loss of one H atom from adsorbed CH₂CH₂I to the Mo(110) surface, leaving CH₂CHI* and H*; harmonic transition-state theory on RPBE//rev-vdW-DF2 (remark: the path may rise further; only an estimate, as no saddle converged; a reactant or product has no intact minimum); log10(kf/s⁻¹) at 200 °C: 10.4; log10(kf/s⁻¹) at 300 °C: 10.8; log10(kf/s⁻¹) at 400 °C: 11.0
H-elimination step cyclo[C(CH₂CH₃)CH₂CH₂CHCHCH]* → cyclo[C(CH₂CH₃)CH₂CHCHCHCH]* + H* on an Ru(0001) slab; harmonic transition-state theory on r²SCAN+rVV10//rev-vdW-DF2 (remark: the same calculation in rev-vdW-DF2 missed its lab check on barriers); log10(kf/s⁻¹) at 200 °C: 13.0; log10(kf/s⁻¹) at 300 °C: 13.1; log10(kf/s⁻¹) at 400 °C: 13.1; common logarithm of the rate constant of the back reaction in s⁻¹ per site, at 300 °C and unit coverages: 4.9; log10 of the reactive sticking probability at 300 °C: 0.0